Q: What does r2SCAN+rVV10 give for neutral antisite Ni on the Mg sublattice in MgNiSi (P4/nmm) (48-site supercell)?
A: The density of states within about 0.4 eV of the Fermi level is 0.523 states/eV per atom.

Q: What does mBEEF give for a neutral Mo-site vacancy in NbMoSi (Pnma) (vs. pure elements, 24 atoms/cell) (remark: doubtful: it includes the strain energy of another functional's geometry)?
A: The defect formation energy is 1.6 eV.

Q: What does DFT-PBEsol give for a (10-10) slab of HfMoSi (P-62m) (film thickness 6.1 Å)?
A: The surface energy is 2.6 J/m2.

Q: What does DFT (r2SCAN) give for a (11-20) slab of ZnTiF<sub>6</sub> (R-3) (film thickness 13.3 Å) (remark: doubtful: it includes the strain energy of another functional's geometry)?
A: The surface energy is 0.8 J/m2.

Q: What does DFT-PBEsol give for a neutral P-site vacancy (site 3 of 4) in InAl<sub>5</sub>P<sub>4</sub>As<sub>2</sub> (Pm) (vs. pure elements, 24 atoms/cell)?
A: The defect formation energy is 2.7 eV.

Task: estimate the DFT (r2SCAN) result for Sn substituting for Ga in TiIrZnGa (F-43m) (1 in 8) (remark: doubtful: the moment doesn't fit the electron count, so bands are partly filled on this k-mesh).
Answer: calculated widest gap near the Fermi level 0.218 eV and calculated gap between filled and empty levels 0.000 eV

Q: What does HISS give for a (0 1 0) slab of CoCu<sub>2</sub>Al<sub>4</sub> (Cm) (film thickness 5.5 Å)?
A: The density of states within about 0.2 eV of the Fermi level is 0.251 states/eV per atom, the spin polarisation near the Fermi level is 10.84 % and the largest spin moment on one atom is 1.764 μB.

Q: What does r2SCAN-L give for Ca substituting for Ba (14-fold site) in Ba5Ag3 (P63/mcm) (1 in 20)?
A: The density of states within about 0.4 eV of the Fermi level is 1.024 states/eV per atom.

Task: estimate the hybrid DFT (HSE06) result for a (10-10) slab of LuAuIn (P-62m) (film thickness 13.3 Å) (remark: doubtful).
Answer: density of states within about 0.2 eV of the Fermi level 0.349 states/eV per atom

Q: What does r2SCAN+rVV10 give for NaInP (C2/m)?
A: The calculated widest gap near the Fermi level is 0.778 eV and the calculated gap between filled and empty levels is 0.778 eV.

Q: What does DFT (LDA) give for Sn substituting for Nb in CsNbCl6 (R-3m) (1 in 4)?
A: The net spin moment of the cell is 0.994 μB and the largest spin moment on one atom is 0.088 μB.

Task: estimate the MS-B86bl result for a (11-20) slab of LuScO<sub>2</sub> (R-3m) (film thickness 5.2 Å).
Answer: work function 2.6 eV

Task: estimate the DFT (r2SCAN) result for Sc<sub>3</sub>BiS<sub>6</sub> (P2<sub>1</sub>/m).
Answer: energy of formation -1.7 eV/atom

Task: estimate the MS0 result for Ga incorporated on the Cd sublattice (site 2 of 4) in Cd<sub>4</sub>Zn<sub>2</sub>S<sub>3</sub>Te<sub>3</sub> (P3m1) (1 out of 12) (remark: doubtful: the moment doesn't fit the electron count, so bands are partly filled on this k-mesh).
Answer: net spin moment of the cell 0.778 μB and largest spin moment on one atom 0.210 μB

Q: What does DFT-PBEsol give for TaW<sub>5</sub>Au<sub>2</sub> (P-4m2)?
A: The calculated band gap is 0.0 eV.

Q: What does TM give for a (010) thin film of CsRbTlBi (~9 Å thick, indexed on the ordered crystal's axes)?
A: The work function is 2.3 eV.